DFT results

When GaS₄SrTl (P4/nbm) is calculated with r²SCAN0, the volume is 24.8 Å³ per atom.

We ran vdW-DF2 on ordered AlP₀.₂Sb₀.₈ (R3m) (at 3 gigapascals) and found that its volume is 28.2 Å³ per atom.

We ran SOGGA on ZrRhPdAu (Pmmm) (+0.8% uniaxial strain along [010]) and found that its volume is 15.8 Å³ per atom.

When InGa2BPN3 (Cm) is calculated with HSE, the volume is 12.6 Å³ per atom.